{"formula": "W-for-Ni substitution at the Σ9 (221)[1-10] STGB of CsCl-type NiAl", "case": "area per solute atom of 0.74 nm²", "xc": "r2SCAN", "remark": "not checked against measurements", "segregation energy from a substitutional site in bulk NiAl (negative if bound) (most stable site) [eV]": -0.79}